First-principles data

According to r²SCAN, the (001) PtSbAs surface in No. 29 has a surface formation energy of 1.00 J/m^2.
At the r2SCAN+rVV10 level, the (111) SnS2 surface in No. 227 shows a surface formation energy of 0.52 J/m^2.